Computed values

With r²SCAN, we obtain for KBC<sub>4</sub>N<sub>4</sub> (space group No. 88) a modulus of the boron nuclear quadrupole coupling e²Qq/h of 0.021 MHz, a frequency of the uppermost B NQR line of 0.010 MHz, an EFG V<sub>zz</sub> (C) of -4.90 ×10²¹ V/m², an EFG asymmetry parameter η at the C site of 0.05, an EFG V<sub>zz</sub> (N) of -8.74 ×10²¹ V/m² and an EFG asymmetry parameter η at the N site of 0.03.